| Compound | Space group | System | Theory | Remark | Result |
|---|---|---|---|---|---|
| Cs2K2CdP2 | R-3m | - | mBEEF | - | hole mass (harmonic mean over directions) 1.735 m_e |
| Ba3La3As2PSe3 | Cm | - | r2SCAN | - | hole mass (harmonic mean over directions) 0.588 m_e; shear modulus (Hill average) 31.14 GPa; Young's modulus (Hill average) 77.78 GPa; energy of mixing from BaLaPSe and BaLaAsSe in the R3m structure 0.599 meV/atom; Poisson's ratio (Hill average) 0.249; longitudinal speed of sound in a polycrystal 4.210 km/s |
| Al4B2N2AsP3 | P1 | - | PBEsol | doubtful: the gap is so narrow that the bands may be inverted | hole mass (harmonic mean over directions) 0.379 m_e |
| LaAt3 | Cmcm | - | rVV10 | - | hole mass (harmonic mean over directions) 0.405 m_e; shear modulus (Hill average) 10.55 GPa; Young's modulus (Hill average) 27.19 GPa; Poisson's ratio (Hill average) 0.289 |
| ScSbSe2S | Pm | - | r²SCAN+D3(BJ) | - | hole mass (harmonic mean over directions) 0.591 m_e; energy of mixing from ScSbSe3 and ScSbS3 in the P21/m structure 5.750 meV/atom |
| MgZn4Se5 | I-4 | - | PBEsol | - | hole mass (harmonic mean over directions) 0.268 m_e; shear modulus (Hill average) 24.77 GPa; Young's modulus (Hill average) 65.46 GPa; elastic constant C11 87.98 GPa; elastic constant C12 43.97 GPa |
| rhombohedral CrCl3 | R-3 | two-dimensional structure, 1L | rev-vdW-DF2 | - | hole mass (harmonic mean over directions) 3.189 m_e; largest spin moment on one atom 2.843 μB |
| CaPS3 | R-3 | sheet, 4 layers | rVV10 | - | hole mass (harmonic mean over directions) 2.224 m_e |
| Sr2HfZrO6 | I4/m | - | PBEsol | doubtful | hole mass (harmonic mean over directions) 2.468 m_e |
| InBiS | C2/m | sheet, 2 layers | rVV10 | - | hole mass (harmonic mean over directions) 0.143 m_e |
| HgVO3 | P-1 | - | rev-vdW-DF2 | doubtful | hole mass (harmonic mean over directions) 0.968 m_e |
| BeZnSiGeAs4 | I-4 | - | GAM | - | hole mass (harmonic mean over directions) 0.158 m_e; energy of mixing from BeZnGe2As4 and BeZnSi2As4 in the I-4 structure 5.252 meV/atom |